Calculated properties

Within r²SCAN, AgCr2C in P-6m2 is found to have an energy of formation of 0.21 eV/atom.

Within r²SCAN+U, Cs3Co2TaO8 in P-3m1 is found to have an energy of formation of -1.81 eV/atom.

Within HSE06, InLaTe2 in R-3m is found to have an energy of formation of -1.23 eV/atom.

TlCuO in I-4m2 was studied in r²SCAN+rVV10, where its energy of formation equals -0.58 eV/atom.

Sn2AuCs3 in R3 was studied in r²SCAN, where its energy of formation equals -0.30 eV/atom.

SnLiN in P63mc was studied in optB86b-vdW, where its energy of formation equals -0.29 eV/atom.

Within r²SCAN+U, Li5Co3O8 in F222 is found to have an energy of formation of -1.65 eV/atom.

Within r²SCAN, BiIn3Ir2Gd3 in P-6 is found to have an energy of formation of -0.79 eV/atom.

Within r²SCANh, ZrAuGa in F-43m is found to have an energy of formation of -0.68 eV/atom.

Ba2Rh3CuP4 in C222 was studied in r²SCAN, where its energy of formation equals -0.95 eV/atom.

Within r²SCAN, CrCs3F5 in P4/mbm is found to have an energy of formation of -2.89 eV/atom.

Within GGA-PBE, MgSm2S4 in Fd-3m is found to have an energy of formation of -1.85 eV/atom.

MgAu2In in Fm-3m was studied in GGA-PBE, where its energy of formation equals -0.39 eV/atom.

Within HSE06, HfLuO2N in P21/m is found to have an energy of formation of -2.87 eV/atom.

MnBiRa3F5 in P4/nmm was studied in r²SCAN+U, where its energy of formation equals -3.20 eV/atom.

Pt2AcGe2 in I4/mmm was studied in r²SCAN, where its energy of formation equals -0.95 eV/atom.

Within r²SCAN+U, cobalt trifluoride (CoF3) in C2/m is found to have an energy of formation of -2.12 eV/atom. In experiments on CoF3 (rhombic), the formation enthalpy is -811 kJ/mol.

Within HSE06, Tl2CdSc2Te5 in P3m1 is found to have an energy of formation of -0.96 eV/atom.

Within r²SCAN+U, CeBr3 in P63/m is found to have an energy of formation of -2.25 eV/atom. Experimentally, CeBr3 (P63/m) has a formation enthalpy of -891.4 kJ/mol (298 K).

Within r²SCAN, CaCs2P2O7 in Cm is found to have an energy of formation of -2.71 eV/atom.

Within r²SCAN+rVV10, yttrium sesquichloride (Y2Cl3) in C2/m is found to have an energy of formation of -2.24 eV/atom.

TlMn4As3 in P4/mmm was studied in r²SCAN, where its energy of formation equals -0.36 eV/atom.

Within r²SCAN+rVV10, WO3 in C2 is found to have an energy of formation of -2.33 eV/atom. Experiment gives WO3 (P21/c) a formation enthalpy of -201.45 kcal/mol (298 K, yellow form).

RbKPtC2 in Pnma was studied in r²SCAN+rVV10, where its energy of formation equals -0.10 eV/atom.